DFT results

compound & symmetry & functional & ρ_calc [g/cm3] & energy relative to competing phases [meV atom⁻¹] & cohesive energy [eV per atom] \\
\hline
MoSCl & F-43m & r2SCAN+rVV10 & 4.76 & -40 & 4.60 \\